Calculated properties

[PBEsol] In2MgSr2 in No. 127, zinc replacing indium (Zn_In), 1 in 12 (remark: doubtful): substitution energy = 0.6 eV
[r2SCAN+SOC] CaInPd in No. 157, lithium replacing palladium (Li_Pd) (next to 3 Ca and 6 In), 1 in 9 (remark: doubtful: it includes the strain energy of another functional's geometry): substitution energy = 1.2 eV
[rVV10] stibnite (S3Sb2), arsenic replacing antimony (As_Sb) (3-fold site), 1 in 16: substitution energy = 0.5 eV
[PET-MAD-S 1.6 (machine-learned potential)] FrRb4H5 in Immm, Cl substituting for H (site 1 of 3), 1 in 15: substitution energy = -3.9 eV
[r2SCAN] Mg5Sc3 in No. 65, zirconium replacing scandium (Zr_Sc) (14-fold site), 1 in 12: substitution energy = 0.3 eV
[LDA] CdGe2O5 in No. 2, gold replacing cadmium (Au_Cd), 1 in 4 (remark: doubtful: it includes the strain energy of another functional's geometry): substitution energy = 4.1 eV
[HSE06] CV3Zr3 in No. 227, nitrogen replacing carbon (N_C), 1 in 4: substitution energy = -2.4 eV
[PBEsol] tetragonal spinel O4V2Zn, gallium replacing vanadium (Ga_V), 1 in 8: substitution energy = 1.1 eV
[HSE06] Hg2ZnTe3 in I-4m2, Bi substituting for Te (next to 4 Hg), 1 in 15: substitution energy = 1.7 eV
[r2SCAN+D3(BJ)] HfSe8Te2Ti4 in No. 164, zirconium replacing titanium (Zr_Ti) (site 1 of 2), 1 in 12: substitution energy = -0.8 eV
[MACE-MPA-0 (machine-learned potential)] C2Mg in No. 136, iron replacing magnesium (Fe_Mg), 1 in 16: substitution energy = 2.3 eV
[PBEsol] Nb7Pt in R-3m, Au substituting for Pt, 1 in 4: substitution energy = 1.2 eV